Computed values

SrLaMg2 in P4/mmm / r²SCAN / Fermi-level density of states 0.67 per eV per atom
Mg14MnZn in Amm2 / r²SCAN / Fermi-level density of states 0.37 per eV per atom
FeZn2 in Cmcm / r²SCAN / Fermi-level density of states 0.31 per eV per atom
Pt3Ge in I4/mcm / r²SCAN / Fermi-level density of states 0.17 per eV per atom
Ba2Pd4In3Sb in P-4m2 / r²SCAN / Fermi-level density of states 0.42 per eV per atom
MgCu5Al7 in Imm2 / r²SCAN / Fermi-level density of states 0.25 per eV per atom
La2AgAu3Si4 in P-4m2 / r²SCAN / Fermi-level density of states 0.28 per eV per atom
FeAl4 in C2/c / r²SCAN / Fermi-level density of states 0.33 per eV per atom
ordered Hf0.25Zr0.75Fe2 in R3m / r²SCAN / Fermi-level density of states 0.55 per eV per atom
Zr4Ni2N in Fd-3m / r²SCAN / Fermi-level density of states 0.63 per eV per atom
La3CoIn in C2/m / r²SCAN / Fermi-level density of states 0.75 per eV per atom
Mg6PdBi3 in P21/m / r²SCAN+rVV10 / Fermi-level density of states 0.19 per eV per atom